Simulation summary

Crystal	System	Theory	Remark	Result
hydroxylated monoclinic HfO₂(1̄11) surface (2.3 terminal OH/nm², 2.3 bridging OH/nm²)	Si atom (bonded to 2 H and N, and to 2 O of the surface) of intact adsorbed SiH3(NEt2), adsorbed at a surface density of 0.76 × 10¹⁴ per cm²	PBEsol ΔSCF on r²SCAN+rVV10 geometries	not checked against measurements	core-level Si 2p3/2 binding-energy shift (relative to Si bonded to 3 H and N in gaseous SiH3(NEt2)) -0.43 eV
bare β-Si3N4(0001)	surface Si atom (bonded to 3 N, and to C of the adsorbate; 0.2 Å below the adsorbate-free surface's top heavy atom) beside intact adsorbed RuCp2, coverage 0.67 per nm²	HSE06 ΔSCF on r²SCAN+rVV10 geometries	its lab check passed, but had no case like this; the surface is metastable, as it has a lower form; partly dissociated, with a bond stretched by over 18%	XPS chemical shift of Si 2p3/2 from the substrate component -0.74 eV
α-cristobalite SiO₂(101) with a surface OCH₃ density of 4.9 nm⁻²	Si atom (in C3H9Si; bonded to 3 C, and to O of the surface) of reacted SiMe3(NMe2) (split into C3H9Si (on O) and C3H9N (with CH3 from the slab, with no bond to the surface)), adsorbed at a surface density of 0.61 × 10¹⁴ per cm²	PBEsol ΔSCF on r²SCAN+rVV10 geometries	not checked against measurements; other products may be lower	Si 2p3/2 core-level shift (CLS) referenced to Si with one N and 3 C neighbors in the free SiMe3(NMe2) molecule -0.36 eV
hydroxylated wurtzite ZnO(0001), with 5.6 bridging OH per nm²	Si atom (in SiH2; bonded to 2 H, and to 2 O of the surface) of reacted SiH2I2 (split into SiH2 (on O) and 2 × I (on Zn)), coverage 0.92 per nm²	PBEsol ΔSCF on r²SCAN+rVV10 geometries	not checked against measurements; the slab has an unscreened polarization field; other products may be lower	Si 2p3/2 BE shift relative to gas-phase SiH₂I₂ (Si bonded to 2 H and 2 I) -3.37 eV
Ru(0001) surface with a 1/4 ML p(2×2) oxygen adlayer in hcp hollow sites	Si atom (bonded to 4 Br, and to O of the surface) of intact adsorbed SiBr4, adsorbed at a surface density of 0.99 × 10¹⁴ per cm²	PBEsol ΔSCF on r²SCAN+rVV10 geometries	not checked against measurements; at best metastable, as a reacted form is lower	Si 2p3/2 BE shift from Si with 4 bonded Br neighbors in SiBr₄ vapor (WF of the adsorbate-free surface added) -2.16 eV
amorphous Al₂O₃ with a surface fluorine density of 7.2 nm⁻²	Si atom (bonded to H and 3 C) of intact adsorbed SiHMe3, adsorbed at a surface density of 0.90 × 10¹⁴ per cm²	HSE06 ΔSCF on r²SCAN+rVV10 geometries	not checked against measurements; one small patch, and a learned potential made the glass; the surface is metastable, as it has a lower form	core-level Si 2p3/2 binding-energy shift (relative to Si bonded to H and 3 C in gaseous SiHMe3) 1.06 eV